formula  case  theory  remark  isotropic C-13 hyperfine coupling of the atom with the most spin (charge state +2) [MHz]
interstitial hydrogen near the interfaces of SiO$_2$ on the polar basal faces of 4H-SiC  1.2 Å into the amorphous SiO2 from interface 1, the Si face, (0001), of 4H-SiC against SiO2, bonded to 1 C at charge +2, bonded to 1 Si at charge -1  HSE  one site in one model; this method missed its lab check  71.0